We ran HSE06 on a Ga dangling bond (backed by three N) with added NH2 near the interface of Al2SiO5 on GaN(0001) (0.8 Å into the GaN from its (0001) gallium-face interface with Al$_{2}$SiO$_{5}$ (interface 1)) (remark: one site in one model; its depth differs with its charge; this method missed its lab check) and found that its isotropic part of the 14N hyperfine tensor at the atom with the largest spin, charge state +1 is 46.9 MHz.
We ran HSE06 on an O vacancy with added NH near the a-HfO$_{2}$/a-Al$_{2}$O$_{3}$ interface (in the amorphous Al$_{2}$O$_{3}$, 0.1 Å away from interface 1) (remark: one site in one model; its depth differs with its charge; this method missed its lab check) and found that its isotropic part of the 14N hyperfine tensor at the atom with the largest spin, charge state +3 is 36.5 MHz.
When Ga on Si's site near the interface of SiO2 on the polar faces of Al0.25Ga0.75N (2.3 Å into the amorphous SiO2 from interface 1, the metal face, (0001), of Al0.25Ga0.75N against SiO2, at a site bonded to 4 O) is calculated with HSE06 (remark: one site in one model; this method missed its lab check), the isotropic part of the 14N hyperfine tensor at the atom with the largest spin, charge state 0 is 33.7 MHz.